{"formula": "Ca3BiN(100) (Pm-3m)/KI(100) (Fm-3m) interface", "xc": "r²SCAN+rVV10 with HSE06 band edges", "valence offset (film less substrate) [eV]": 4.24, "conduction offset (film less substrate) [eV]": 0.238}
{"formula": "Ba3P2O8(0001) (R-3m)/MoTe2(0001) (P63/mmc) interface", "xc": "r²SCAN+rVV10 with HSE06 band edges", "valence offset (film less substrate) [eV]": -0.418, "conduction offset (film less substrate) [eV]": 5.43}
{"formula": "ZrSe3(001) (P21/m)/Si(100) (Fd-3m) interface, lattice match 3", "xc": "r²SCAN+rVV10 with HSE06 band edges", "valence offset (film less substrate) [eV]": 0.121, "conduction offset (film less substrate) [eV]": -0.0478}
{"formula": "BaMg2As2(10-11) (P-3m1)/Tm2O2S(01-11) (P-3m1) interface", "xc": "r²SCAN+rVV10 with HSE06 band edges", "remark": "4f levels left out", "valence offset (film less substrate) [eV]": 1.71, "conduction offset (film less substrate) [eV]": -0.846}
{"formula": "NaCl(100) (Fm-3m)/NaHoS2(10-14) (R-3m) interface", "xc": "r²SCAN+rVV10 with HSE06 band edges", "remark": "4f levels left out", "valence offset (film less substrate) [eV]": -2.58, "conduction offset (film less substrate) [eV]": 0.997}
{"formula": "LaAlO3(110) (Pm-3m)/Cu2GeSe3(010) (Cc) interface", "xc": "r²SCAN+rVV10 with HSE06 band edges", "valence offset (film less substrate) [eV]": -3.83, "conduction offset (film less substrate) [eV]": 0.559}
{"formula": "RbSmO2(10-14) (R-3m)/Gd2O3(110) (Ia-3) interface", "xc": "r²SCAN+rVV10 with HSE06 band edges", "remark": "4f levels left out", "valence offset (film less substrate) [eV]": 0.496, "conduction offset (film less substrate) [eV]": -0.0114}
{"formula": "CsAu(110) (Pm-3m)/Y3GaO6(110) (Cmc21) interface", "xc": "r²SCAN+rVV10 with HSE06 band edges", "valence offset (film less substrate) [eV]": 2.26, "conduction offset (film less substrate) [eV]": -2.10}